| compound | method | remark | barrier height Φ$_{Bn}$ [eV] | barrier height Φ$_{Bp}$ [eV] |
|---|---|---|---|---|
| film of rhombohedral PdCoO$_2$(01$\bar{1}$2) on cubic zinc ferrite (110) | r2SCAN+rVV10 with HSE06 band edges | this method failed a lab check: a barrier's change between two metals on one substrate | 1.35 | 1.54 |